Compound	Space group	System	Method	Remark	Work function [eV]
Mg4NiAu2(10-10)	R-3m, no. 166	6.4 Å film	HSE06 hybrid DFT	-	3.60
FeCoSi(10-10)	P-62m, no. 189	5.1 Å film	r²SCAN+SOC	doubtful	4.44
RhGe (rhodium germanide)	Pnma, no. 62	(001) slab, 12.9 Å film	r2SCAN meta-GGA	-	4.58
ScNbGe	-	(001) film, about 7 Å thick (on the ordered crystal's own axes)	BLYP	-	2.31
Zr2CrZn(110)	P4/mmm, no. 123	11.5 Å film	BEEF-vdW	-	4.28
Hf8Sn(100)	I4/mmm, no. 139	14.2 Å film	HSE06 hybrid DFT	-	3.50
NiFe	-	thin (110)-oriented layer, about 9 Å thick ({100} on the underlying cubic axes), with Ru for the outermost Fe	DFT (PBEsol)	-	4.98
ErMnO3	Pnma	(100) surface, 8.2 Å film	DFT (PBEsol)	doubtful	4.41
SrYPt2P2(11-20)	P-3m1, no. 164	6.1 Å film	HSE06 hybrid DFT	-	4.09
VMn2Zn	P4/mmm	(110) surface, 8.2 Å film	EV93	doubtful	4.36
Ti2TaNb3(100)	P-1, no. 2	10.4 Å film	vdW-DF-cx	-	3.56
Nb4VIr5(110)	P4/mmm, no. 123	4.0 Å film	DFT (PBEsol)	-	4.48
LiCeCu2P2(11-20)	P-3m1, no. 164	7.9 Å film	optPBE-vdW	-	3.53
HgBi2(10-10)	P-3m1, no. 164	3.9 Å film	rVV10	-	4.38
CaNiO3(100)	I4/mcm, no. 140	7.6 Å film	DFT (PBEsol)	doubtful	6.00
Sr2Ca4La	P3m1	(11-20) surface, 9.7 Å film	HSE06 hybrid DFT	-	2.71